DFT results

[TASK] O vacancy near the interface of SiO₂ on relaxed Si₀.₂₅Ge₀.₇₅(001), within non-crystalline SiO₂, 0.0 Å from interface no. 1 (remark: one site in one model; shallow levels aren't counted): charge state with the lowest formation energy at every Fermi level in the Si₀.₂₅Ge₀.₇₅ gap = 0.00 e